First-principles data

cubic intermetallic PtAl2 [Fm-3m], freestanding nanowire (growth direction [110], diameter 0.56 nm), periodic Al4Pt2 cell of 6 atoms, current parallel to the wire, at 300 K / r²SCAN (remark: not checked against measurements; partly reconstructed from the ideal cut; very sensitive to the Fermi level) / G_ball (ΔEF = -0.2 eV) 2.00 G₀ / G_ball (ΔEF = -0.1 eV) 1.67 G₀ / G_ball (ΔEF = +0.1 eV) 3.57 G₀ / G_ball (ΔEF = +0.2 eV) 2.36 G₀
cubic intermetallic AuAl2 [Fm-3m], freestanding nanowire (growth direction [110], diameter 0.47 nm), periodic Al3Au cell of 4 atoms, current parallel to the wire, at 300 K / PBEsol on rescaled r2SCAN geometries (remark: not checked against measurements; partly reconstructed from the ideal cut) / ballistic Landauer conductance 3.01 G₀ / ballistic conductance per unit cross-sectional area 1.37 ×10¹⁵ S/m² / (G_bal/A)/(G_bal/A)_bulk 1.92 / σ/σ_bulk in the constant relaxation time approximation with τ = τ_bulk 1.74
tetragonal intermetallic Os2Al3 [I4/mmm], freestanding nanowire (growth direction [100], diameter 1.5 nm), periodic Al24Os16 cell of 40 atoms, current parallel to the wire, at 300 K / RPBE on rescaled r2SCAN geometries (remark: not checked against measurements; functionals differ widely on its moments; its moments gain little, and may vanish with more k-points) / ballistic Landauer conductance 14.6 G₀ / ballistic conductance per unit cross-sectional area 0.629 ×10¹⁵ S/m² / (G_bal/A)/(G_bal/A)_bulk 1.17 / σ/σ_bulk in the constant relaxation time approximation with τ = τ_bulk 0.772 / ballistic conductance fraction max(G↑, G↓)/(G↑ + G↓) 50 %
orthorhombic zirconium silicide (ZrSi2) [Cmcm], freestanding nanowire (growth direction [001], diameter 0.59 nm), periodic Zr2Si4 cell of 6 atoms, current parallel to the wire, at 300 K / RPBE on rescaled r2SCAN geometries (remark: not checked against measurements) / G_ball (ΔEF = -0.2 eV) 2.97 G₀ / G_ball (ΔEF = -0.1 eV) 3.11 G₀ / G_ball (ΔEF = +0.1 eV) 2.69 G₀ / G_ball (ΔEF = +0.2 eV) 2.95 G₀
hexagonal tungsten carbide (WC) [P-6m2], freestanding nanowire (growth direction [0001], diameter 0.43 nm), periodic W2C2 cell of 4 atoms, current parallel to the wire, at 300 K / r²SCAN (remark: not checked against measurements; partly reconstructed from the ideal cut; a lower magnetic state may have been missed; magnetic here, unlike the bulk, perhaps spuriously; another spin state competes) / ballistic Landauer conductance 1.87 G₀ / ballistic conductance per unit cross-sectional area 0.981 ×10¹⁵ S/m² / (G_bal/A)/(G_bal/A)_bulk 4.43 / σ/σ_bulk in the constant relaxation time approximation with τ = τ_bulk 4.86 / majority-spin ballistic conductance fraction G_maj/(G_maj + G_min) 53 %
trigonal intermetallic Cu2Al3 [P-3m1], freestanding nanowire (growth direction [10-10], diameter 0.62 nm), periodic Al9Cu6 cell of 15 atoms, current parallel to the wire, at 300 K / RPBE on rescaled r2SCAN geometries (remark: not checked against measurements; run without spin, though it may be magnetic) / ballistic Landauer conductance 3.39 G₀ / ballistic conductance per unit cross-sectional area 0.823 ×10¹⁵ S/m² / (G_bal/A)/(G_bal/A)_bulk 1.33 / σ/σ_bulk in the constant relaxation time approximation with τ = τ_bulk 0.498
HfSi2 [Cmcm], free-standing 1.48 nm diameter [100] nanowire, 39 atoms per repeat, as Hf13Si26, 300 K, current along the wire / r²SCAN (remark: not checked against measurements; partly reconstructed from the ideal cut; very sensitive to the Fermi level) / G_ball (ΔEF = -0.2 eV) 4.85 G₀ / G_ball (ΔEF = -0.1 eV) 3.77 G₀ / G_ball (ΔEF = +0.1 eV) 5.48 G₀ / G_ball (ΔEF = +0.2 eV) 5.96 G₀
hexagonal Ti [P63/mmc], freestanding nanowire (growth direction [10-10], diameter 0.42 nm), periodic cell of 4 atoms, current parallel to the wire, at 300 K / RPBE on rescaled r2SCAN geometries (remark: not checked against measurements) / ballistic Landauer conductance 3.99 G₀ / ballistic conductance per unit cross-sectional area 2.22 ×10¹⁵ S/m² / (G_bal/A)/(G_bal/A)_bulk 3.70 / σ/σ_bulk in the constant relaxation time approximation with τ = τ_bulk 4.29 / majority-spin ballistic conductance fraction G_maj/(G_maj + G_min) 50 %
cubic intermetallic Nb3Al [Pm-3n], freestanding nanowire (growth direction [110], diameter 0.58 nm), periodic Al3Nb8 cell of 11 atoms, current parallel to the wire, at 300 K / PBEsol on rescaled r2SCAN geometries (remark: not checked against measurements; partly reconstructed from the ideal cut; functionals differ widely on its moments; very sensitive to the Fermi level) / G_ball (ΔEF = -0.2 eV) 0.919 G₀ / G_ball (ΔEF = -0.1 eV) 0.553 G₀ / G_ball (ΔEF = +0.1 eV) 1.21 G₀ / G_ball (ΔEF = +0.2 eV) 1.02 G₀
orthorhombic palladium silicide (PdSi) [Pnma], freestanding nanowire (growth direction [010], diameter 0.47 nm), periodic Pd2Si2 cell of 4 atoms, current parallel to the wire, at 300 K / RPBE on rescaled r2SCAN geometries (remark: not checked against measurements) / G_ball (ΔEF = -0.2 eV) 1.99 G₀ / G_ball (ΔEF = -0.1 eV) 1.87 G₀ / G_ball (ΔEF = +0.1 eV) 2.27 G₀ / G_ball (ΔEF = +0.2 eV) 2.98 G₀